According to LDA, AuLi2AsTe4 (P-42m) has an energy of formation of -0.15 eV per atom. According to PET-OMat-S (machine-learned potential), TiCaAsBr (Pmm2) has a shear modulus (Hill average) of 20.52 GPa, a Young's modulus (Hill average) of 53.22 GPa, a Poisson's ratio (Hill average) of 0.297, a longitudinal speed of sound in a polycrystal of 4.114 km/s, a transverse speed of sound in a polycrystal of 2.212 km/s and an elastic Debye temperature of 254.8 K. At the PET-MAD-S 1.6+D3(BJ) (machine-learned potential) level, Mg2SnGeN4 (Pc) shows a volume of 12.7 Å³ per atom. At the LDA level, B<sub>2</sub>CTe (P3m1) shows a lowest optical phonon at the zone centre (negative if imaginary) of 126.2 cm⁻¹. At the PBE+U level, ZrMn<sub>2</sub>O<sub>4</sub> (P4<sub>3</sub>22) shows a lattice constant a of 6.406 Å and a lattice constant c of 8.988 Å. At the PBE level, Ca<sub>3</sub>SSe<sub>2</sub> (P-6m2) (P-6m2 order with 25% unlike pairs) shows an energy relative to the P-6m2 order with 38% unlike pairs of -10.08 meV/atom. At the RPBE level, HfZr3O8 (Pmm2) (-1.6% uniaxial strain along [010]) shows a hole mass (harmonic mean over directions) of 1.206 m_e. According to PBE, fluorite-type SrF<sub>2</sub> (at 2 GPa) has a static permittivity of 7.2. In the lab, SrF2 (Fm-3m) at ambient pressure shows a static permittivity of 6.5 (300 K, 500 Hz to 100 GHz). According to HSE06@PBE, SnK<sub>5</sub>As<sub>3</sub> (P2<sub>1</sub>/c) (-0.5% biaxial strain in the (001) plane) has a calculated smallest direct gap of 1.258 eV. According to PBEsol, GaBAsSb (P3m1) has a lowest optical phonon at the zone centre (negative if imaginary) of 31.49 cm⁻¹. At the r²SCAN level, GeSi<sub>5</sub> (P3m1) shows an elastic constant C33 of 201.7 GPa, an elastic constant C44 of 61.28 GPa, a Poisson's ratio (Hill average) of 0.208, a Vickers hardness (empirical estimate) of 10.22 GPa, a longitudinal speed of sound in a polycrystal of 7.989 km/s and a transverse speed of sound in a polycrystal of 4.850 km/s. At the LDA level, HfZrBr3Cl3 (P31m) (at 2 GPa) (remark: doubtful: the average over energy may be far from the value at the Fermi level itself, and can even change the other way) shows a density of states within about 0.2 eV of the Fermi level of 0.365 states/eV per atom.